Computed values

[r²SCAN molecular dynamics] Si(100)-(2×1), with one Br on each dimer atom, one impact of a neutral 50 eV Ar atom, incident at 30° from the normal, on a line that passes 1.73 Å from Br 2.1 Å above the top and 1.54 Å from Si 1.2 Å below the top, slab at 0 K, depths below the host's highest atom, negative above it (remark: one trajectory, not a mean): kinetic energy of the substrate at t = 0.8 fs = 0.00 eV, kinetic energy of the substrate at t = 5 fs = 0.00 eV, kinetic energy of the substrate at t = 9.2 fs = 0.00 eV, kinetic energy of the substrate at t = 13.4 fs = 0.02 eV, kinetic energy of the substrate at t = 17.8 fs = 0.25 eV, kinetic energy of the substrate at t = 22.6 fs = 1.44 eV
[HSE] rutile SnO2 in P42/mnm, Be on Sn's site, charge -2, Be relaxed off the site: closest Be···O contact distance among O atoms adjacent to Be or to its site before relaxation = 1.61 Å, longitudinal spring constant between beryllium and its nearest oxygen atom among the neighbors of its relaxed and initial positions = 7.1 eV/Å², interatomic distance from Be to each of its 2nd to 3rd nearest O among the neighbours of Be and of its original site = 1.65 Å, Be–O stretching force constant for the 2nd to 3rd nearest O atoms among the neighbors of Be and of its initial site = 4.6 eV/Å², interatomic distance between Be and the 4th through 5th closest of the oxygen atoms adjacent to it or to its unrelaxed position = 2.63 Å, longitudinal spring constant between beryllium and its 4th through 5th nearest oxygen atoms among the neighbors of its relaxed and initial positions = -1.8 eV/Å²
[dielectric-dependent r²SCAN hybrid on r²SCAN geometries] silicon carbide in F-43m, iron on the silicon sublattice at the Si-core Lomer dislocation, Burgers vector 1/2⟨110⟩, line along ⟨110⟩, glide plane (001), core structure: 5/7 ring, one defect per 12.3 Å of line (remark: the same calculation in r2SCAN missed its lab check in Si; the crystal between the cell's cores is strongly sheared): segregation energy to the dislocation for charge state -1, sign chosen so that positive means attraction = 1.10 eV
[harmonic transition-state theory on RPBE//rev-vdW-DF2] the reaction Si2H6* → 2 SiH3* on Si-terminated tetragonal WSi2(112) precovered with 9.6 CO per nm², 1.24 nm² cell (remark: the surface itself rearranges; the layer rearranges into a lower form than its reference; an adsorbed state may be short-lived; the layer has a lower arrangement that the search missed; the saddle has no imaginary mode on a rigid slab; counts from the reactant's rearranged layer; the top may be too high, as its layer is in a higher form than the reactant's; the search may have missed a lower arrangement of the layer; may include a further rebuilding of the surface; the layer is metastable; DFT didn't follow the whole path; the reactant is unbound in this method, so this means little): lg(k_fwd/s⁻¹) at 200 °C = -13.0, lg(k_fwd/s⁻¹) at 300 °C = -8.8, lg(k_fwd/s⁻¹) at 400 °C = -5.9
[r²SCAN+rVV10] clean AlAs(110), reaction GaCl3(g) → GaCl2* + Cl* (dissociative adsorption; GaCl2 goes to the As atom and Cl to the Al atom) at two bonded surface atoms (bare Al and bare As), 1.36 nm² cell (remark: the saddle may be that of another motion): TS bond length of the new Ga-As bond = 2.35 Å, TS bond length of the new Cl-Al bond = 2.13 Å, TS bond length of the scissile Ga-Cl bond = 3.86 Å
[r²SCAN] AlP in F-43m, in tension along [111], other stresses relaxed: length of the most stretched Al–P bond at 12.5% tensile strain = 2.612 Å, length of the most stretched Al–P bond at 15% tensile strain = 2.688 Å, length of the most stretched Al–P bond at 17.5% tensile strain = 2.779 Å, length of the most stretched Al–P bond at 20% tensile strain = 2.884 Å
[HSE06-D3(BJ)//r²SCAN+rVV10] chlorinated monoclinic HfO2(-111), with 9.2 Cl per nm², reaction Hf* + Cl* + CF3COOH(g) → Hf(CF3COO)* + HCl(g) at a top Hf atom (originally bonded to 4 O and 3 Cl), 1.31 nm² cell (remark: not checked against measurements; includes the strain of a crowded layer; may include a rearrangement of the surface): ΔE of ligand uptake = -0.50 eV
[r²SCAN on HSE06 geometries] wurtzite AlN in P63mc, Zr on Al's site next to interstitial N, charge -1, spin 1/2, about C1 symmetry, nucleus: Al with 4 N at 1.78 to 1.92 Å, 1.78 Å from the atom with the most spin (remark: this charge is never the stable one; the isotropic part lacks core polarization): ²⁷Al Fermi contact coupling A_iso = -11.6 MHz, b(²⁷Al) = (A∥ − A_iso)/2 = 1.16 MHz
[transition-state theory on rev-vdW-DF2//r²SCAN+rVV10] amorphous Si3N4 with 4.3 NH2 and 4.3 NH per nm², etch step (*N)2Si(OH)2 + H2O(g) → (*N)Si(OH)3 + *NH (H2O breaking the Si-N back bond, with a neighbouring group of the surface as the proton's relay; once the site has reacted with 1 H2O), at the Si that starts bonded to O at 1.65, O at 1.66, N at 1.74 and N at 1.74 Å, whose 1.74 Å bond breaks, 1.16 nm² cell (remark: r2SCAN+rVV10 missed its lab check on barriers; its edge-sharing tetrahedra may be unusually reactive; one patch of a glass that a learned potential made; one site of one small amorphous model; the surface is metastable, as it has a lower form): log₁₀ of the barrier-crossing rate (s⁻¹ per free site) from the gas phase at 25 °C and 1 Torr = -9.0, log₁₀ of the barrier-crossing rate (s⁻¹ per free site) from the gas phase at 250 °C and 1 Torr = -3.9, log₁₀ of the barrier-crossing rate (s⁻¹ per free site) from the gas phase at 600 °C and 1 Torr = -1.1, log10 of the rate constant in s⁻¹ for reaction from the adsorbed state at 25 °C = -8.9, log10 of the rate constant in s⁻¹ for reaction from the adsorbed state at 250 °C = 0.8, log10 of the rate constant in s⁻¹ for reaction from the adsorbed state at 600 °C = 6.1
[HSE06-D3(BJ)//r²SCAN+rVV10] Si0.5Ge0.5(100)-2×1 with one Cl saturating the dangling bond of each dimer atom, etch step (*Ge)(*Si)GeCl2 + HCl(g) → (*Ge)GeCl3 + *SiH (HCl breaking the Ge-Si back bond; once the site has reacted with 1 HCl), reacting Ge with initial Ge–Cl 2.17, 2.18 Å, Ge–Si 2.41 Å and Ge–Ge 2.45 Å, 2.41 Å bond cleaved, 1.22 nm² supercell (remark: not checked against measurements; includes the strain of a crowded layer; one random arrangement of the alloy): adsorption energy ΔE_ads of the unreacted species (more negative = more strongly bound) = -0.20 eV, ΔE_rxn from isolated reactants to product = -0.27 eV
[RPBE] diffusion of the interstitial F along the coincidence interface of Al3Sc(111) with Ta-terminated WC-type TaN(0001), 1:4 surface unit cells, twist angle 0°, in-plane strain in TaN of -1.6% and -1.6% (remark: the same calculation in r2SCAN missed its lab check; an idealized interface): Em along [10-1] = 0.48 eV, Em along [-12-1] = 0.48 eV, lowest activation energy for migration along the boundary minus that in the bulk = -0.01 eV, migration barrier in the easiest direction minus the bulk's, plus the segregation energy = -0.25 eV
[LAK on r²SCAN geometries] amorphous indium gallium oxide with an atomic In:Ga ratio of 2:1, Ga atom (bonded to 4 O; 3.47 Å from the defect) at an O vacancy (charge +2; the missing O was bonded to 4 In; nearest metals In at 1.8 Å, In at 2.3 Å, In at 2.5 Å, In at 2.8 Å and Ga at 3.5 Å) (remark: such values missed their lab check; a learned potential made the glass; includes a lasting rearrangement of the glass): ⁷¹Ga QCC (C_Q) = -10.2 MHz
[RPBE] single Ti adatom at a close-packed step of fcc Co(100) (remark: the same calculation in r2SCAN+rVV10 missed its lab check on metal adatoms): adsorption energy at the step foot, relative to the free atom (negative = bound) = -5.314 eV
[r²SCAN ΔSCF on r²SCAN+rVV10 geometries] (010) β-Ga2O3 hydroxylated to 5.8 bridging and 5.8 terminal OH/nm², C atom (in C2H3O2; bonded to 2 O and C) of the adsorbed product of the step OH* + AcOH → OAc* + H2O, adsorbate coverage of 0.73 per nm² (remark: its lab check passed, but had no case like this; the product may have lower forms; less sure, as electrons probably drifted into a level that the hole pulls down): EB(C 1s) (adsorbate-free surface E_vac = 0, calibrated to one experimental line) = 293.83 eV
[binary-encounter-Bethe (BEB) theory on G0W0 levels//ωB97X-D3(BJ)] gaseous YI2, name: yttrium diiodide (remark: not checked against measurements): σ_max (total electron-impact ionization) = 17.0 Å², electron energy at the ionization cross section maximum = 50 eV
[optB86b-vdW] parallel bilayer of GaS in AbbA AbbA stacking, strain: -4% biaxial, stacking order: bottom → top, anions: uppercase (remark: not checked against measurements): ΔE_stack w.r.t. AbbA BccB = 54.33 meV per unit cell, van der Waals gap (distance between facing atomic planes) = 3.695 Å